Computed values

Cr2TaMoC4 [Pmm2] (ordering with Pmm2 symmetry, 67% of pairs unlike) was studied in TM, where its electronic DOS in a window of about ±0.4 eV centered on the Fermi energy equals 0.444 states/eV per atom.

CaCuZnGe2 [I-4m2] was studied in optB88-vdW, where its volume equals 18 A^3/atom.